Calculated properties

According to transition-state theory with Eckart tunneling on PW6B95-D3(BJ)//ωB97X-D3(BJ), the gas-phase insertion pathway from RhCl3 + SiHCl to Rh(SiHCl2)Cl2 (remark: the same calculation in ωB97M-V missed its lab check on rates; in ωB97M-V at 300 °C it's limited by collisions, so only an upper bound; a ground state's spin is unsure; overstated, as the saddle lies below the reactants; may be far slower at low pressure) has a log10 of the rate constant in cm³ molecule⁻¹ s⁻¹ (100 °C, high-pressure limit) of -9.5, a log10 of the rate constant in cm³ molecule⁻¹ s⁻¹ (200 °C, high-pressure limit) of -9.5, a log10 of the rate constant in cm³ molecule⁻¹ s⁻¹ (300 °C, high-pressure limit) of -9.4 and a log10 of the rate constant in cm³ molecule⁻¹ s⁻¹ (400 °C, high-pressure limit) of -9.4.
According to transition-state theory with Eckart tunneling on CCSD(T)//ωB97X-D3(BJ), the gas-phase ligand-exchange reaction ZrF4 + SiCl4 → ZrClF3 + SiCl3F (remark: not checked against measurements; part of the path wasn't followed, so the barrier may be higher; its basis overbinds saddles with such heavy atoms, so the barrier is probably too low) has a log10 of the rate constant in cm³ molecule⁻¹ s⁻¹ (100 °C, high-pressure limit) of -21.4, a log10 of the rate constant in cm³ molecule⁻¹ s⁻¹ (200 °C, high-pressure limit) of -19.9, a log10 of the rate constant in cm³ molecule⁻¹ s⁻¹ (300 °C, high-pressure limit) of -18.9 and a log10 of the rate constant in cm³ molecule⁻¹ s⁻¹ (400 °C, high-pressure limit) of -18.2.